Crystal, Space group, Case, Theory, Remark, Result
a-InGaO (In:Ga = 1:5), -, "In atom (bonded to 5 O; 3.53 Å from the defect) at an O vacancy (charge +2; the missing O was bonded to 4 Ga; nearest metals Ga at 2.2 Å, Ga at 2.2 Å, Ga at 2.5 Å, Ga at 2.7 Å and Ga at 3.5 Å)", HSE06 on r2SCAN geometries, "such values missed their lab check, which had only other elements; a learned potential made the glass", ¹¹⁵In nuclear quadrupole coupling constant (C_Q) 298 MHz
an isolated pair of neutral P and Pb atoms, -, "lowest electronic state found, classical scattering by the repulsive part of the potential, by centre-of-mass energy", scalar-relativistic LDA, not checked against measurements, MTCS at 100 eV 4.29 Å²; MTCS at 300 eV 2.66 Å²; MTCS at 1000 eV 1.44 Å²; MTCS at 3000 eV 0.724 Å²
one additional La atom in an H-free amorphous SiOC network with 9% C, -, electron chemical potential at midgap, HSE06 on r2SCAN geometries, not checked against measurements; the glass is a bond-switching model, thermodynamically stable charge state 1 e
the aqueous cleavage of the Si-H bond of Si(GeH3)2(SiH3)-H (a cluster model of SiGe) by water, -, "3 further explicit waters, in pure water, associative path", r2SCAN-D4/SMD//B3LYP-D4, this method missed its lab check, "ΔG(separated reactants → reactant complex) at 25 °C 20.4 kJ/mol; Gibbs free energy of the intermediate (adduct) relative to the separated reactants at 25 °C 104.4 kJ/mol; G_rel of TS2 (Si-H scission, 2 H transfers, T = 25 °C, isolated reactants as zero) 118.5 kJ/mol; relative Gibbs energy of the post-reaction complex (25 °C, separated reactants as zero) -26.4 kJ/mol"
reaction Mo(CH2CHCH2)4(g) + (CH3)2NNH2(g) → Mo(s) + 11/3 CH3CHCH2(g) + CH3NCH2(g) + HCN(g), -, -, optB88-vdW//rev-vdW-DF2, "this method missed its lab check, putting depositions too far uphill", "electronic energy of reaction -0.20 eV; Gibbs reaction energy at 200 °C, all gases at 1 bar each -3.97 eV; Gibbs reaction energy at 300 °C, all gases at 1 bar each -4.68 eV; Gibbs reaction energy at 400 °C, all gases at 1 bar each -5.39 eV"
amorphous In-Ga-Zn oxide (In:Ga:Zn = 4:1:1), -, "O atom (bonded to 3 In and 1 Zn; 2.72 Å from the defect) at interstitial H (charge +1; as a hydroxyl; nearest metals In at 2.7 Å, Ga at 2.7 Å, In at 2.7 Å, In at 2.8 Å and In at 2.9 Å)", r²SCAN, such values missed their lab check; a learned potential made the glass, ¹⁷O QCC (C_Q) 1.10 MHz; EFG asymmetry parameter η 0.17
coherent Al film on TiN(111) whose next N plane is entirely O, -, -, RPBE, the same calculation in r2SCAN+rVV10 missed its lab check on wetting; an idealized termination, "formation energy per atom of monolayer 1 relative to the unstrained bulk metal (negative = wetting) 0.05 eV; energy per atom to add ML 2, referenced to strain-free bulk metal 0.23 eV; energy per atom to add ML 3, referenced to strain-free bulk metal -0.02 eV; change in surface energy on adding the first monolayer, relative to the bulk metal 0.11 J m⁻²; binding energy per atom of the first monolayer relative to free atoms (positive = bound) 3.11 eV"
RuAl(211) surface, "Pm-3m, No. 221", "bulk cleaved between atomic layers separated by 1.22 Å, 15.8 Å slab with Ru and Al in each outermost layer, after relaxation in the 1×1 in-plane cell", r²SCAN, r2SCAN probably overstates the clean faces' magnetism, workfunction 4.59 eV
monoclinic HfO2, P21/c, "As on O's site, charge 0, spin 1/2, on the O site with 3 Hf at a mean 2.08 Å, about C1 symmetry, nucleus: O with 3 Hf at 2.07 to 2.21 Å, 2.59 Å from the atom with the most spin", r2SCAN on HSE06 geometries, this charge is never the stable one, net spin within the atom's Voronoi cell 0.049 electrons
a-InZnO (In:Zn = 1:3), -, "O atom (bonded to 2 In and 2 Zn at 1.95 to 2.22 Å), quenched, defect-free, sample ID 1", r²SCAN, such values missed their lab check; a learned potential made the glass, ¹⁷O QCC (C_Q) -1.79 MHz; EFG asymmetry parameter η 0.69
reaction Hacac* → acac* + H* on Si-terminated MnP-type RhSi(011) (axes b < a < c), -, "Hacac: acetylacetone (enol), acac: acetylacetonate", RPBE//rev-vdW-DF2, "the barrier may be too low, as DFT didn't follow the whole path", energy barrier for the surface reaction from the adsorbed initial state 0.54 eV; transition-state energy referenced to the vapor-phase reactant 0.40 eV
β-Ga2O3, C2/m, "Li on Ga's site, on the 4i site with 4 O neighbours at a mean 1.85 Å", HSE, this charge state isn't settled, nearest-neighbor Li-O distance (charge state 0) 1.85 angstrom; Li dopant offset from the lattice site at q = 0 0.18 angstrom; nearest-neighbor Li-O distance (charge state -1) 1.85 angstrom; Li dopant offset from the lattice site at q = -1 0.18 angstrom; nearest-neighbor Li-O distance (charge state -2) 1.87 angstrom; Li dopant offset from the lattice site at q = -2 0.01 angstrom